Crystal & Space group & System & Method & Result & lab value \\
\hline
CaYSi₂Te₆ & R3, #146 & - & r2SCAN meta-GGA & magnetic moment 0.00 μB/atom & - \\
CuGa2PN4 & Pmn21 & - & r2SCAN meta-GGA & G 106 GPa; Young's modulus (Y) 272 GPa & - \\
Na3LiSi3B9 & R-3m & - & HSE06 hybrid DFT & calculated E_gap 1.92 eV & - \\
SrBiO₃ & C2/m, #12 & - & HSE06 hybrid DFT & calculated E_gap 1.06 eV & - \\
ZnBe2O3 & Cmc21 & - & r²SCAN+rVV10 & V/N 8.1 Å^3/atom & - \\
CoN & P42/mnm & - & r2SCAN meta-GGA & incompressibility 172 GPa & - \\
TbZr₂Co₉ & R3̄m, #166 & - & r2SCAN meta-GGA & E_f -0.16 eV per atom & - \\
BaSn₂Bi & P4/mmm, #123 & - & r²SCAN+rVV10 & crystal density 7.73 g/cm3; signed distance to the hull of all other phases (positive above) 123 meV atom⁻¹; cohesive energy 3.35 eV per atom; D(EF) 0.64 per eV per atom & - \\
germanium(II) sulfide & P2₁3, #198 & - & r²SCAN+rVV10 & magnetic moment 0.00 μB/atom & - \\
(32̄1̄2)-oriented Ba₆BiAl(BO₃)₆ surface & R3̄, #148 & - & band alignment in G0W0 (on r²SCAN's bands) & E_vac − E_VBM (G0W0, lowest-energy surface) 6.08 eV; electron affinity χ of the lowest-energy surface from G_0W_0 0.15 eV & - \\
Na₃(OH)Te & R3m, #160 & - & G0W0 with spin-orbit coupling & calculated E_gap 4.19 eV & - \\
nickel monoboride & P4₂/nmc, #137 & - & r2SCAN meta-GGA & E_f -0.24 eV per atom & NiB (orthorhombic, Cmcm): formation enthalpy -46.4 kJ/mol (298 K) \\
double perovskite La₂MgPtO₆ & - & - & r²SCAN+rVV10 & E_f -2.83 eV per atom & - \\
ordered Ga₀.₂₅Al₀.₇₅P & Pmn2₁, #31 & - & HSE06 hybrid DFT & calculated smallest valence-to-conduction band separation at the same k-point 2.51 eV; calculated fundamental gap including spin–orbit effects 2.29 eV & - \\
Ti₁₆Ga₇C₈Cl & P6̄m2, #187 & - & DFT (PBEsol) & E_f -0.86 eV per atom & - \\
CuInZrSe3 & Cmcm & - & r²SCAN+rVV10 & V/N 22.8 Å^3/atom & - \\
La₆(NH₂)₂As₅ & C2/m, #12 & - & r²SCAN+D4 & crystal density 5.49 g/cm3; signed distance to the hull of all other phases (positive above) 77 meV atom⁻¹; D(EF) 0.16 per eV per atom & - \\
ReGaSi & Fdd2, #43 & - & r²SCAN+rVV10 & G 126 GPa; Young's modulus (Y) 319 GPa & - \\
CaPbS₂ & P4/mmm, #123 & - & HSE06 hybrid DFT & calculated smallest valence-to-conduction band separation at the same k-point 1.06 eV & - \\
K₂PdC₂ & P3̄m1, #164 & - & the study of doping limits (r²SCAN, against HSE06's band edges) & EF − EV at the p-type doping limit 1.06 eV; n-type Fermi-level pinning position below the conduction band edge -0.78 eV; lesser of the p-type doping limit above EV and the n-type doping limit below EC -0.78 eV & - \\
Rb2BeSe2 & Ibam & - & the study of doping limits (r²SCAN+rVV10, against HSE06's band edges) & EF − EV at the p-type doping limit -0.25 eV; n-type Fermi-level pinning position below the conduction band edge 0.69 eV & - \\
Al₆CON₄ & P2₁, #4 & - & r2SCAN meta-GGA & incompressibility 194 GPa & - \\
(001)-oriented Ni₂Pt surface & C2/c, #15 & - & r2SCAN meta-GGA & O adsorption energy (r2SCAN) 0.63 eV & - \\
Ti7AgGa2 & P4/mmm & - & DFT (PBEsol) & crystal density 6.14 g/cm3; signed distance to the hull of all other phases (positive above) 6 meV atom⁻¹; D(EF) 0.91 per eV per atom & - \\
(101̄)-oriented ZnSnSiO₅ surface & P2₁/m, #11 & - & r2SCAN meta-GGA & surface energy per unit area 1.18 J m-2 & - \\
(421)-oriented dimolybdenum phosphide surface & Pnnm, #58 & - & r2SCAN meta-GGA & workfunction 4.53 eV & - \\
K₂FeAlO₄ & Pca2₁, #29 & - & r²SCAN+U & G 32 GPa; Young's modulus (Y) 83 GPa & - \\
(001)-oriented Y₂CdGa₃Ge surface & P2₁/m, #11 & - & RPBE & ΔE_O (RPBE) -0.75 eV & - \\
WPN & P3m1, #156 & Hᵢ center & the study of a defect (r²SCAN, against HSE06's band edges) & defect formation energy at mid-gap under the most favorable growth conditions 2.44 eV & - \\
strontium nickelate & P6₃/mmc, #194 & - & r²SCAN+U & elongation of the equilibrium morphology 1.32; flatness of the minimum-surface-energy crystal shape 1; area fraction of the dominant facet family in the Wulff shape 37 %; average surface energy γ_avg of the Wulff particle 1.09 J m-2; 5 nm particle formation energy -1.678 eV per atom; degree of sphericity of the equilibrium crystal habit 0.94 & - \\
Ti₄RuSe₈ & P3̄m1, #164 & - & r2SCAN meta-GGA & incompressibility 70 GPa & - \\
RbTl2I3 & P-3m1 & (10-10) surface & r2SCAN meta-GGA & surface energy per unit area 0.14 J m-2 & - \\